- wolframite-type scandium niobate: PBEsol lattice constant a 4.808 Å, lattice constant b 5.665 Å, lattice constant c 5.073 Å
- alpha-cadmium sulphate (100) surface, 6.6 Å thin film: r²SCAN+D4 calculated smallest direct gap 3.796 eV